According to r2SCAN+rVV10, wurtzite AlN co-doped with Zn (8.33% of cation sites) and Ti (8.33% of cation sites) ((0001)-oriented film at 0% biaxial strain, single Al40Zn4Ti4N48 special quasirandom structure, monodomain) (remark: not checked against measurements) has an elastic constant C11 of 373 GPa, an elastic constant C12 of 145 GPa, an elastic constant C13 of 116 GPa, an elastic constant C33 of 331 GPa and an elastic constant C44 of 110 GPa. At the GGA-PBEsol level, wurtzite GaN co-doped with Zn (16.7% of cation sites) and Ti (16.7% of cation sites) ((0001)-oriented film at 0% biaxial strain, single Ga32Zn8Ti8N48 special quasirandom structure, monodomain) (remark: not checked against measurements) shows an elastic constant C11 of 298 GPa, an elastic constant C12 of 132 GPa, an elastic constant C13 of 110 GPa, an elastic constant C33 of 304 GPa and an elastic constant C44 of 74 GPa. At the r²SCAN level, polar orthorhombic (Pca21) ZrO2 with Ga on 6.25% of the cation sites and Nb on 6.25% of the cation sites (stress-free, one quasi-random Zr28Ga2Nb2O64 cell, single domain, axis 1 the long one and 3 along the polarization as counted from fluorite) (remark: not checked against measurements) shows an elastic constant C11 of 287 GPa, an elastic constant C22 of 366 GPa, an elastic constant C33 of 377 GPa, an elastic constant C23 of 123 GPa, an elastic constant C13 of 81 GPa and an elastic constant C12 of 105 GPa. According to LDA, wurtzite AlN co-doped with Zn (8.33% of cation sites) and Si (8.33% of cation sites) ((0001)-oriented film at -3% biaxial strain, single Al40Zn4Si4N48 special quasirandom structure, monodomain) (remark: not checked against measurements) has an elastic constant C11 of 440 GPa, an elastic constant C12 of 187 GPa, an elastic constant C13 of 121 GPa, an elastic constant C33 of 457 GPa and an elastic constant C44 of 97 GPa. According to LDA, wz-Al0.75Sc0.25N with a cation-site Ga concentration of 8.33% ((0001)-oriented film at -2% biaxial strain, single Al32Sc12Ga4N48 special quasirandom structure, monodomain) (remark: not checked against measurements) has an elastic constant C11 of 344 GPa, an elastic constant C12 of 171 GPa, an elastic constant C13 of 139 GPa, an elastic constant C33 of 296 GPa and an elastic constant C44 of 86 GPa. At the LDA level, wurtzite AlN co-doped with Zn (16.7% of cation sites) and Ti (16.7% of cation sites) ((0001)-oriented film at +1% biaxial strain, single Al32Zn8Ti8N48 special quasirandom structure, monodomain) (remark: not checked against measurements) shows an elastic constant C11 of 325 GPa, an elastic constant C12 of 140 GPa, an elastic constant C13 of 127 GPa, an elastic constant C33 of 254 GPa and an elastic constant C44 of 96 GPa. At the r²SCAN level, vacancy-compensated Nd-doped Pca2₁ HfO2, Nd on 6.25% of cation sites and vacancies on 1.56% of O sites (one Hf30Nd2O63 quasi-random supercell as a single-domain (111) film, equibiaxial strain of 0%, Voigt axes set with 1 on the long axis and 3 on the polarization vector counted from the fluorite structure) (remark: not checked against measurements) shows an elastic constant C11 of 352 GPa, an elastic constant C22 of 384 GPa, an elastic constant C33 of 383 GPa, an elastic constant C23 of 126 GPa, an elastic constant C13 of 105 GPa and an elastic constant C12 of 136 GPa. According to r2SCAN+rVV10, polar orthorhombic (Pca21) HfO2 with Ti on 9.38% of the cation sites (stress-free, one Hf29Ti3O64 SQS, monodomain, 1 = long axis, 3 = polarization direction with fluorite as the nonpolar reference) (remark: not checked against measurements) has an elastic constant C11 of 319 GPa, an elastic constant C22 of 396 GPa, an elastic constant C33 of 387 GPa, an elastic constant C23 of 115 GPa, an elastic constant C13 of 74 GPa and an elastic constant C12 of 112 GPa.